Computed values

α-MoO3 (Pnma), interstitial Al | HSE06 | closest aluminum–oxygen distance, charge state +3 1.77 Å | closest aluminum–oxygen distance, charge state +2 1.75 Å | closest aluminum–oxygen distance, charge state +1 1.76 Å | closest aluminum–oxygen distance, charge state 0 1.77 Å